At the r2SCAN+rVV10 level, a neutral Se atom on Ge's site in clean Ge(111)-2×2 with adatoms (1.66 nm² cell) (remark: includes a rearrangement of the surface) shows a mean length of the Se atom's bonds to the host (in the top atomic layer (a site that bears an adatom)) of 2.56 Å.